Q: What does DFT-HSE06 give for NaVMoO6 [No. 8]?
A: The computed direct band gap is 4.28 eV and the computed band gap with SOC is 4.22 eV.

Task: estimate the DFT-r2SCAN result for Na3GaB4O9 [No. 11].
Answer: hole effective mass along the b axis 2.4 m_e and m* of holes at 7° from the a-axis 26 m_e

Q: What does DFT-r2SCAN give for TiAu4Al [Cmmm]?
A: The zz component of the Ti electric-field-gradient tensor in its principal axis system is -3.20 ×10²¹ V/m², the quadrupole asymmetry parameter for titanium is 0.02, the absolute value of the nuclear quadrupole coupling constant of titanium is 19.1 MHz, the highest Ti NQR frequency is 4.10 MHz, the zz component of the Al electric-field-gradient tensor in its principal axis system is 0.28 ×10²¹ V/m² and the quadrupole asymmetry parameter for aluminum is 0.70.

Q: What does DFT-r2SCAN give for Sc4AsTe2Se [No. 10]?
A: The elastic stiffness constant C46 is 18.5 GPa.

Task: estimate the r2SCAN+U result for Ca2CrO3(PO4) [No. 8].
Answer: magnetic moment per atom 0.09 μ_B/atom

Task: estimate the DFT-HSE06 result for K5TlF8 [No. 82].
Answer: computed electronic band gap 5.08 eV

Task: estimate the DFT-r2SCAN result for Zr3P [No. 62].
Answer: Drude plasma energy ħΩ_p 2.62 eV, RMS Fermi velocity 2.58 ×10⁵ m/s, λ × ρ0 19.6 ×10⁻¹⁶ Ω m², ωp,min 2.25 eV, largest principal plasma frequency 2.87 eV and ρλ along the most favorable axis 16.8 ×10⁻¹⁶ Ω m²

Task: estimate the DFT-r2SCAN result for MnAuSb [No. 216].
Answer: reflectance (λ = 450 nm) 51 %, reflectance (λ = 550 nm) 63 %, reflectance (λ = 633 nm) 58 % and reflectance (λ = 650 nm) 58 %

Task: estimate the DFT-r2SCAN result for double perovskite Sr2MgUO6.
Answer: mh at 6° to [001] 4.2 m_e, hole effective mass along the b axis 5.0 m_e and hole effective mass at 6° from the normal to the bc plane 14 m_e

Task: estimate the r2SCAN+rVV10 result for Fr2SnAt2Cl2 [No. 139].
Answer: density-of-states mass of conduction electrons 0.79 m_e, conduction-band effective DOS at room temperature 1.8e+19 per cm³, energy of the next conduction band above the lowest one 0.00 eV, effective mass of a hole (m*h) 0.36 m_e, valence-band density-of-states effective mass 0.97 m_e and effective density of states in the valence band at room temperature 2.4e+19 per cm³

Task: estimate the DFT-r2SCAN result for La2PdAu3As4 [No. 115].
Answer: Drude plasma energy ħΩ_p 3.48 eV, RMS Fermi velocity 5.78 ×10⁵ m/s, λ × ρ0 26.8 ×10⁻¹⁶ Ω m², ωp,min 1.75 eV, largest principal plasma frequency 4.07 eV and ρλ along the most favorable axis 20.5 ×10⁻¹⁶ Ω m²

Task: estimate the r2SCAN+rVV10 result for C7H7ClCuNO2 [No. 14].
Answer: nearest-neighbour H–O distance 1.02 Å, nearest-neighbour H–C distance 1.08 Å, nearest-neighbour C–O distance 1.23 Å, nearest-neighbour N–C distance 1.34 Å, first-neighbor distance r(C–C) 1.38 Å and nearest-neighbour N–Cu distance 1.98 Å

Q: What does DFT-r2SCAN give for Mg2HfRh3 [No. 164]?
A: The elastic stiffness constant C11 is 259 GPa, the elastic stiffness constant C12 is 108 GPa, the elastic stiffness constant C13 is 101 GPa, the elastic stiffness constant C33 is 260 GPa, the elastic stiffness constant C44 is 72.7 GPa and the elastic stiffness constant C14 is 2.1 GPa.

Q: What does DFT-r2SCAN give for Ca2La3Pt2 [No. 12]?
A: The density of electronic states at εF is 0.70 per eV per atom.

Task: estimate the DFT-r2SCAN result for MnPd9Ga2 [P4/mmm].
Answer: absolute value of the nuclear quadrupole coupling constant of gallium 1.01 MHz and highest Ga NQR frequency 0.503 MHz

Q: What does r2SCAN+SOC give for LaSeS [No. 14]?
A: The r2SCAN Eg w/ SOC is 0.09 eV.

Q: What does DFT-r2SCAN give for Eu5Sn3H [No. 140]?
A: The elastic stiffness constant C11 is 78.8 GPa, the elastic stiffness constant C12 is 17.1 GPa, the elastic stiffness constant C13 is 25.0 GPa, the elastic stiffness constant C33 is 47.1 GPa, the elastic stiffness constant C44 is 30.6 GPa and the elastic stiffness constant C66 is 28.5 GPa.

Q: What does DFT-r2SCAN give for PtInBi [No. 216]?
A: The density of electronic states at εF is 0.34 per eV per atom.

Task: estimate the DFT-r2SCAN result for Sr2Ag2Au [No. 12].
Answer: G 16.6 GPa, E 43.4 GPa, negative ratio of transverse to axial strain 0.31, crystal density 7.02 g/cc, modulus of hydrostatic compression 36.7 GPa and A^U 0.43

Q: What does DFT-r2SCAN give for YPdAu2 [No. 59]?
A: The density of electronic states at εF is 0.34 per eV per atom.

Q: What does r2SCAN+U+rVV10 give for K3Mn2SnCl9 [No. 164]?
A: The hull distance is 63 meV atom⁻¹, the crystal density is 2.66 g/cc and the heat of formation with spin-orbit effects included is -1.749 eV/atom.

Q: What does DFT-r2SCAN give for CrRh3Ga2 [No. 164]?
A: The Drude plasma energy ħΩ_p is 1.87 eV, the RMS Fermi velocity is 1.73 ×10⁵ m/s, the λ × ρ0 is 27.5 ×10⁻¹⁶ Ω m², the ωp,min is 1.61 eV, the largest principal plasma frequency is 2.29 eV and the ρλ along the most favorable axis is 19.5 ×10⁻¹⁶ Ω m².

Task: estimate the DFT-r2SCAN result for Sc4Pd3Au2 [C2/m].
Answer: average volume per atom 18.1 Å³ per atom

Task: estimate the r2SCAN+rVV10 result for Cs2Sm2USe6 [C2/m] (remark: 4f levels left out).
Answer: hull distance 1 meV atom⁻¹, crystal density 5.43 g/cc, total moment (4f moments not included) 0.00 μB per formula unit and heat of formation with spin-orbit effects included -1.888 eV/atom